DFT results

r2SCAN gives a neutral vacant F site in Rb$_2$CrF$_6$ in Fm-3m (36-atom cell, from the pure elements) (remark: doubtful: the reference from which the result counts may be unsound) a defect formation enthalpy ΔH$_f$ of 2.23 eV.
PET-OMat-S (machine-learned potential) predicts that NiCuAl2 in Fm-3m has a G$_H$ of 56.26 GPa, an E$_{VRH}$ of 148.9 GPa, a single-crystal elastic constant C11 of 170.3 GPa, a single-crystal elastic constant C12 of 125.3 GPa, a single-crystal elastic constant C44 of 102.0 GPa and a Poisson's ratio (Voigt–Reuss–Hill average) of 0.323.
r2SCAN gives the (10-10) facet of YScN$_2$ in R-3m (5.7 Å film) a γ$_{surf}$ of 2.84 J/m^2.
WC gives Zn substituting for Si in ZrSiS in P4/nmm (1 in 8) (remark: doubtful: it includes the strain energy of another functional's geometry) a substitution energy of 0.80 eV.
HSE06 predicts that the (100) facet of NaHgPS$_4$ in I-4 (12.7 Å film) (remark: doubtful: it includes the strain energy of another functional's geometry) has a γ$_{surf}$ of 0.08 J/m^2.
SevenNet-l3i5 (machine-learned potential) predicts that BaAlSiF in P4/nmm has an E$_f$ of -1.66 eV per atom.
HSE06 predicts that a neutral vacant Zr site (14-fold site) in Zr$_4$O in R-3 (30-atom cell) has a mean density of states in a window of roughly ±0.4 eV centred on E$_F$ of 0.506 states/eV per atom.
PET-OMat-S (machine-learned potential) predicts that Hf$_2$Ni$_3$CuAl$_2$ in P3m1 has a single-crystal elastic constant C44 of 59.32 GPa, a Poisson's ratio (Voigt–Reuss–Hill average) of 0.306, a longitudinal sound velocity v$_l$ (polycrystalline) of 5.002 km s⁻¹, an aggregate shear-wave velocity V$_S$ of 2.642 km s⁻¹ and a Debye temperature (elastic) of 359.8 K.
optB88-vdW predicts that MgAg$_2$SiTe$_4$ in I-42m has a V/N of 31.9 A^3/atom.
r2SCAN+rVV10 gives RhPtGe2 in Pmn21 a mean density of states in a window of roughly ±0.2 eV centred on E$_F$ of 0.162 states/eV per atom.
SCAN+rVV10 gives an In-for-Sn substitution in Fe$_3$SnC in Pm-3m (1 in 8) (remark: doubtful) a net spin magnetic moment per cell of 42.07 μ_B.
r2SCAN gives a neutral H interstitial in ScZnIn$_2$ in Cmcm (32-atom cell) a mean density of states in a window of roughly ±0.4 eV centred on E$_F$ of 0.389 states/eV per atom.
r2SCAN predicts that a neutral vacant La site in LaMn$_2$Al$_2$C in P4/mmm (24-atom cell) (remark: doubtful: the cell may not be fully relaxed) has a net spin magnetic moment per cell of 17.52 μ_B and a largest atomic spin magnetic moment of 2.517 μ_B.
r2SCAN gives Hf$_4$NbC$_2$N$_3$ in I4mm a lattice constant a of 3.208 angstrom, a c of 22.79 angstrom, a ρ of 12.36 g/cc, a nearest-neighbor distance averaged over all atoms of 2.239 angstrom and a minimum interatomic distance of 2.217 angstrom.
r2SCAN+D3(BJ) gives a Sn-for-Se substitution (site 1 of 2) in beta-selenious anhydride (1 in 16) a substitution energy of -2.22 eV.
HSE06 predicts that a slab cut parallel to the (110) plane of Rb$_2$TeO$_2$F$_4$ (about 10 Å thick ({10-10} on the underlying hexagonal axes), with Tl for the outermost Rb) has an ionisation energy of 7.34 eV.